According to CCSD(T)//ωB97X-D3(BJ), the gas-phase ion-pair formation e⁻ + IrCp(PH3) → IrCp⁻ + PH3⁺ + e⁻ (remark: not checked against measurements) has a thermochemical threshold at 0 K of 10.96 eV.
According to ωB97M-V/SMD//B3LYP-D4, the intermediate of Cl2-mediated oxidation of the Ga–As bond of Ga(OH)2(H2O)–AsH2, a cluster model of GaAs, in water (3 further explicit waters, etchant at 1 mol/L, multistep oxidation; at this point: with the bond whole and no new group other than water on the metal after the oxidant has split) has a bond order (Wiberg) of the Ga–As linkage to the departing fragment of 0.58, an IAO atomic charge at the Ga centre of 1.27 e and an IAO-derived partial atomic charge on the As being displaced of 0.62 e.
According to r²SCAN, an O atom (bonded to 2 In and 2 Zn; 3.46 Å from the defect) at an O vacancy holding one H (charge +1; as H on metal; the missing O was bonded to 1 In and 2 Zn; nearest metals Zn at 1.9 Å, Zn at 2.0 Å, In at 2.3 Å, Zn at 2.8 Å and Zn at 3.1 Å) in amorphous mixed oxide of indium, gallium and zinc in the atomic proportions 5:1:6 (remark: such values missed their lab check; a learned potential made the glass; includes a lasting rearrangement of the glass) has a ¹⁷O quadrupolar coupling constant C_Q of -3.80 MHz and an EFG tensor asymmetry of 0.71.
At the ωB97X-D3(BJ) level, the gas-phase ligand exchange WH2Cl4 + SiH4 → WH3Cl3 + SiH3Cl shows a distance between the W and Cl atoms of the reacting bond in the first reactant of 2.29 Å, a first-reactant Mayer bond order for the W–Cl bond that undergoes reaction of 1.09, a Hirshfeld charge of W in the first reactant of 0.48 e, a length of the reacting Si–H bond in the second reactant of 1.48 Å, a Mayer bond order in reactant 2 of the Si–H bond involved in the reaction of 0.96 and a Hirshfeld atomic charge q(Si) in the second reactant of 0.29 e.
At the ωB97X-D3(BJ) level, the product complex of the gas-phase ligand exchange Co(Me-amd)2 + Al(CH3)3 → Co(Me-amd)(CH3) + Al(Me-amd)(CH3)2 (quartet; Me-amd: N,N'-dimethylacetamidinate) shows a cobalt–nitrogen distance for the bond that the reaction cleaves of 2.11 Å, a MBO of the Co–N bond that breaks in the reaction of 0.69, an aluminum–carbon distance for the bond that the reaction cleaves of 4.78 Å, a MBO of the Al–C bond that breaks in the reaction of 0.00, a cobalt–carbon distance for the bond that the reaction forms of 2.00 Å and a Mayer bond order of the Co–C bond formed in the reaction of 1.04.
At the rev-vdW-DF2 level, the surface reaction MoO2Br2_ads → MoO2Br_ads + Br_ads on tetragonal MoSi2(110) terminated by both Mo and Si atoms (remark: it probably has a faster way to split) shows a Mo-Br separation at the saddle point for the dissociating bond of 3.48 Å, a rigid-slab imaginary frequency at the first-order saddle point, given as a positive number of 42 1/cm, a net QTAIM charge on the adsorbate in the transition state of -1.55 e and a ZPE difference between transition state and initial state of -0.03 eV.
According to RPBE//r²SCAN+rVV10, the etch step (*NH)2(*O)Si(OH) + H2O(g) + H2O(g) → (*NH)2Si(OH)2 + *OH + H2O(g) (H2O breaking the Si-O back bond, with a second H2O as the proton's relay) on non-crystalline Si2N2O with functional groups at areal densities of 1.7 nm⁻² (NH2), 3.4 nm⁻² (OH) and 3.4 nm⁻² (NH) (at the Si atom initially bonded to two O (1.62, 1.66 Å) and two N (1.70, 1.73 Å), 1.66 Å bond cleaved, 1.18 nm² surface cell) (remark: not checked against measurements; one patch of a glass that a learned potential made; one site of one small amorphous model; the surface is metastable, as it has a lower form) has a pre-reaction coadsorption energy of the two molecules (negative values indicate binding) of -0.65 eV.
According to r²SCAN, interstitial Au in ferroelectric LiTaO3 (space group R3c) (remark: the spin is unsure; a lower state may be missing; the guest may have taken a host atom's site) has a number of unpaired electrons in the +5 charge state of 0.0, a number of unpaired electrons in the +4 charge state of 1, a number of unpaired electrons in the +2 charge state of 1, a number of unpaired electrons in the +1 charge state of 0.0, an Au site-projected magnetic moment inside the PAW augmentation sphere, defect charge +4 of 0.37 μ_B and an Au site-projected magnetic moment inside the PAW augmentation sphere, defect charge +2 of 0.49 μ_B.
According to PBE0-D3(BJ)/SMD//B3LYP-D4, the aqueous reaction CH3C(O)OOH + Si(OH)3(Si(OH)3) → CH3COOH + Si(OH)3(OSi(OH)3) (undissociated species, c = 1 mol/L, pure H2O as implicit solvent only) (remark: checked against only a few measurements) has a reaction free energy at 25 °C of -565.5 kJ/mol.
According to transition-state theory on RPBE with PBEsol's prefactor, a Na adatom on Rh(111) (remark: the same calculation in r2SCAN+rVV10 missed its lab check on barriers; only a scale, as the barrier is under 3 kT) has a k_hop per path along the easiest direction (T = 25 °C) of 6.4e+11 s⁻¹, a k_hop per path along the easiest direction (T = 100 °C) of 7.1e+11 s⁻¹, a k_hop per path along the easiest direction (T = 250 °C) of 8.1e+11 s⁻¹ and a k_hop per path along the easiest direction (T = 400 °C) of 8.7e+11 s⁻¹.
At the HSE06 level, interstitial H close to the interfaces between SiO2 and both polar basal faces of 4H-SiC (model 3) (SiO2/4H-SiC(0001) Si-face interface 1, 3.1 Å into the amorphous SiO2, neighbours 1 O at q = +1 and 1 Si at q = -1) (remark: one site in one model; a metastable level; its rebonding leaves an atom further out short of a bond; the defect moves or rebonds away from this site; this method missed its lab check) shows an E(0/-1) − EV in terms of the 4H-SiC valence band edge of 1.85 eV, a depth of the 0/-1 charge transition level below the conduction band edge of 4H-SiC of 1.29 eV, a (0/-1) charge transition level above the a-SiO2 VBM of 4.46 eV and an E_CBM(a-SiO2) − ε(0/-1) of 3.01 eV.
At the one-shot HSE06 on r²SCAN+rVV10 orbitals and geometries level, a free-standing (010) film of 6 cation layers cut from monoclinic (P21/c) Hf0.5Zr0.5O2 (Hf and Zr in alternate planes, with 1 × (3 O replaced by 2 N) on each face per 27 Å² cell) (remark: not checked against measurements) shows a ΔIP vs. bare film (bulk VBM reference, mean of both surfaces) of -1.97 eV.
According to r²SCAN+rVV10, the reaction O-AlMe(OiPr)* + H2O → O-Al(OH)(OiPr)* + CH4 (co-reactant's ligand exchange; following O-H* + AlMe2(OiPr) → O-AlMe(OiPr)* + CH4; the grafted Al is bonded to one O and one OH of the surface) on La2O3 (0001) (hexagonal, hydroxylated, 10.0 OH/nm²) (cell cross-section 1.20 nm² parallel to the surface) (remark: this method missed its lab check on barriers) has an activation barrier from the adsorbed state of 1.10 eV, an apparent activation energy (TS relative to the separated reactants) of 0.30 eV and an activation energy of the reverse reaction starting from the adsorbed products of 2.12 eV.
At the RPBE on rescaled r²SCAN geometries level, S bound to the Si vacancy in cubic CoSi (space group P213, No. 198) (7 Co and 6 Si around the S atom, energy to form the vacancy counted, S2 gas as the S source, removed Si placed in a pure Si reservoir) (remark: not checked against measurements) shows an energy of solution ΔE_sol (ZPE not included) of 1.84 eV and an impurity solution energy after r2SCAN zero-point correction of 1.87 eV.
At the HSE06 level, a Ga–vacancy defect pair (Ga_{Zr}–Va_{O}) in m-ZrO2 (charge -2, spin 1/2, on the O site with 3 Zr at a mean 2.09 Å, about C1 symmetry, nucleus: O with 4 Zr at 2.15 to 2.27 Å, 3.98 Å from the atom with the most spin) shows an isotropic hyperfine interaction with the oxygen-17 nucleus of -1.93 MHz, a uniaxial hyperfine constant b of the oxygen-17 nucleus (A∥ = a + 2b) of -2.49 MHz, an e²qQ/h for ¹⁷O of -0.61 MHz, an asymmetry parameter of the electric-field-gradient (EFG) tensor of 0.22, a net unpaired spin inside the atomic Voronoi polyhedron of 0.031 electrons and a Np↑ − Np↓ in the atom's PAW sphere of 0.009 electrons.
According to r²SCAN ΔSCF on r²SCAN+rVV10 geometries, an O atom (in O2; bonded to O, and to Ge of the surface; one of 2 alike) of reacted O2 (inserted into a surface Ge-Ge bond) on germanium (100) surface (2×1) whose dimers each carry one hydrogen atom and one OH group, with all the groups on the same side of the row (at a coverage of 0.78/nm²) (remark: other products may be lower; less sure, as electrons probably drifted into a level that the hole pulls down) has an O 1s core-level binding energy (CLBE, from the surface's pre-adsorption vacuum level, aligned to one measured peak) of 536.01 eV.
According to RPBE ΔSCF on r²SCAN+rVV10 geometries, a Mo atom (in Cl3Mo; bonded to 3 Cl, and to 4 Cu of the surface) of the adsorbed product of the step MoCl4* → MoCl3* + Cl* (earlier: MoCl5 dissociates at its bond to Cl) on Cu(111) (clean surface) (at a coverage of 1.14/nm²) (remark: its lab check passed, but had no case like this; its calibration, in a metal, may not carry over; the product may have lower forms; about the mean of a spin-split line; less sure for a transition metal in a compound) has a BE(Mo 3d5/2) relative to the Fermi edge with single-line experimental calibration of 227.99 eV.
According to r²SCAN+rVV10, the band of the O-H stretch of hydrogen-bonded OH bonded to two Al (the higher in wavenumber of 2 such; one mode per cell) on amorphous Al2O3 slab bearing 7.2 OH per square nanometer of surface (cell covering 1.1 square nanometres) (remark: one small patch, and a learned potential made the glass) has an average bond length for the stretching mode of 0.976 Å, an axial component of the bond's Cartesian interatomic force constant of 42.9 eV/Å² and a dHB(H···O) of 1.87 Å.
At the HSE06 on r²SCAN geometries level, an O atom (bonded to 1 In and 2 Ga at 1.87 to 2.10 Å) in amorphous mixed oxide of indium, gallium and zinc in the atomic proportions 1:4:1 (undefected host, quenched structure no. 6) (remark: such values missed their lab check; a learned potential made the glass) shows a ¹⁷O quadrupolar coupling constant C_Q of 6.84 MHz.
At the ωB97M-V/SMD//B3LYP-D4 level, Ge–Si oxidation by H2O2(aq) in SiGe modeled as the Ge(SiH3)(OH)2-SiH3 cluster (stepwise oxidation, etchant concentration 1 mol/L, no extra explicit H2O) (remark: this method missed its lab check; the change with temperature is unreliable; ωB97M-V's barriers for Ge and SiGe are far above those from measured etch rates) shows a ΔG‡ at 80 °C (maximum rise in G from the reactants or any prior minimum) of 118.6 kJ/mol and a log10 of the Eyring rate constant per bond (s⁻¹) at 80 °C and 1 M etchant of -4.7.
At the rev-vdW-DF2 on r²SCAN+rVV10 geometries level, the reaction Si-O + H2 → Si-H + H-O of one molecule with one Si-O bond in amorphous Al2SiO5 network (via the lowest-energy TS located among the bonds studied) (remark: barely checked against measurements; a learned potential made the glass; probably about 0.2 eV too low, to judge by coupled cluster on molecules; the search is unsure in glasses with a metal; the attacked bond doesn't fully break) shows an ETS − E(lowest state of the molecule beside the bond) of 1.14 eV.
According to PBEsol ΔSCF on r²SCAN geometries, a Hf atom (bonded to 6 O at 2.14 to 2.48 Å and 1 Hf at 3.08 Å; 2.1 Å from the defect's centre; 3.1 Å into the monoclinic HfO2(010) from the electrode's outer plane) at an O vacancy (4.4 Å into the monoclinic HfO2(010) from the electrode's outer plane) in a stack of TiN(001)–monoclinic HfO2(010)–TiN(001) sandwich structure (remark: atoms' shifts narrowly missed their lab check; one small model of the interface; the stack has a lower, rebuilt form; the frozen core made Hf's shifts 21% too large in test molecules) has a Hf 4f binding energy shift with respect to the same atom without the defect of -0.47 eV, an initial-state contribution to the Hf 4f core-level shift relative to the same atom without the defect of -0.26 eV and a final-state relaxation contribution to the Hf 4f BE shift vs. the same atom with no defect of -0.21 eV.
According to HSE06 on r²SCAN geometries, Mo on Si's site at the perfect 60° dislocation in Si (space group Fd-3m) (Burgers vector 1/2⟨110⟩, line along ⟨110⟩, glide plane (111), core structure: glide set, with a 5/7 ring and its core atoms paired along the line, one defect per 15.4 Å of line) (remark: the same calculation in r2SCAN missed its lab check) has a defect–dislocation binding energy for q = 0, positive for attraction of 1.04 eV.
According to RPBE on r²SCAN geometries, Mn interstitial migration in trigonal V2N (space group P-31m, No. 162) (remark: not checked against measurements; a lower path may be missing) has a migration barrier within the (001) plane of 1.39 eV, an upper bound on the migration barrier for three-dimensional diffusion of 1.74 eV and a highest saddle-point energy along the Mn diffusion path relative to bulk Mn of 5.04 eV.
According to ωB97M-V/SMD//B3LYP-D4, H3PO4-induced splitting of Si(OH)3-N(CH3)SiH3 (SiCN model cluster) at its Si–N bond under aqueous conditions (3 additional explicit H₂O, etchant at 1 mol L⁻¹, associative reaction path) (remark: this method missed its lab check; ωB97M-V's Si-N barriers are far below those from measured etch rates) has a ΔG‡ at 25 °C (maximum rise in G from the reactants or any prior minimum) of 31.6 kJ/mol, a log10 of the Eyring rate constant per bond (s⁻¹) at 25 °C and 1 M etchant of 7.3 and an Eyring log(k2/M⁻¹ s⁻¹) per bond at 25 °C and infinite dilution of 7.3.
According to r²SCAN, an O atom (bonded to 2 Ga; 1.78 Å from the defect) at interstitial H (charge +1; as a hydroxyl; nearest metals Ga at 2.5 Å, Ga at 2.6 Å, In at 2.8 Å, Ga at 2.8 Å and In at 2.9 Å) in amorphous oxide of In and Ga in the atomic ratio 1:5 (remark: such values missed their lab check; a learned potential made the glass) has a ¹⁷O quadrupolar coupling constant C_Q of -4.59 MHz and an EFG tensor asymmetry of 0.24.
At the r²SCAN on r²SCAN+rVV10 geometries level, the reaction Si-O + NH3 → Si-NH2 + H-O of one molecule with one Si-O bond in BSG dielectric containing four boron atoms per 15 silicon atoms (represented by Si30B8O72) (mean of representative bonds, n = 3) (remark: barely checked against measurements; the glass is a bond-switching model; probably about 0.2 eV too low, to judge by coupled cluster on molecules; at some sites it includes the molecule's move from another atom, where it may react more easily) shows an ETS − E(lowest state of the molecule beside the bond) of 2.06 eV.
At the r²SCAN+rVV10 level, a shorted capacitor of polar (Pca21) Hf0.5Zr0.5O2 (111) between Ru(0001) electrodes (6 cation planes thick, ordered alloy, hcp Ru strained to fit the film, abrupt single-domain model, polarization counted from cubic fluorite, with Sr in place of all the outermost cations and 1 O removed for each outermost cation at its top interface, polarized toward the top interface, planes counted from the interface that the polarization points away from) (remark: not checked against measurements) shows an average Bader charge of the cations in cation plane 1 of 2.57 e, an average Bader charge of the cations in cation plane 2 of 2.67 e, an average Bader charge of the cations in cation plane 3 of 2.67 e, an average Bader charge of the cations in cation plane 4 of 2.67 e, an average Bader charge of the cations in cation plane 5 of 2.63 e and an average Bader charge of the cations in cation plane 6 of 1.49 e.
At the detailed balance with unit sticking on optB88-vdW//rev-vdW-DF2 level, atomic Br adsorbed on Al-terminated D023-ZrAl3(110) (remark: the same calculation in rev-vdW-DF2 missed its lab check on binding energies) shows a log10 k_des (s⁻¹) at 200 °C of -24.1, a log10 k_des (s⁻¹) at 300 °C of -17.5 and a log10 k_des (s⁻¹) at 400 °C of -12.8.
At the HSE06 level, Ta on In's site in InAlP2 (space group P-4m2) shows a zero-phonon line for hole capture in charge state 0 of 1.17 eV, a Franck–Condon shift for hole capture at charge 0 of 0.14 eV, a mean phonon energy ħω for hole capture at q = 0 of 37 meV, a lower bound on the Huang–Rhys factor S for hole capture in charge state 0 of 3.8, a classical activation energy for non-radiative capture of a hole by the defect with charge 0 of 1.86 eV and a luminescence band maximum for radiative capture of a hole by the defect with charge 0 of 1.03 eV.
At the RPBE//rev-vdW-DF2 level, the CH2C(C)O* → CH2CC* + O* step on a η2-CuAl(001) slab with Al/Cu termination, Miller indices referred to axes b < c < a (remark: not checked against measurements) shows a surface reaction energy ΔE, each adsorbate in its own cell of 0.00 eV.
According to ωB97M-V//ωB97X-D3(BJ), the gas-phase abstraction Co(EtCp)2 + H → Co(cyclo[C(CH2CH2)CHCHCHCH])(EtCp) + H2 (remark: this method missed its lab check on transition metals' reaction enthalpies; a species has a lower, rearranged form) has an enthalpy change from reactants to products at 298 K of -9.4 kJ/mol, a Gibbs free energy of the products relative to the reactants at 100 °C and 1 bar of -20.4 kJ/mol, a Gibbs free energy of the products relative to the reactants at 200 °C and 1 bar of -23.6 kJ/mol, a Gibbs free energy of the products relative to the reactants at 300 °C and 1 bar of -27.1 kJ/mol and a Gibbs free energy of the products relative to the reactants at 400 °C and 1 bar of -30.6 kJ/mol.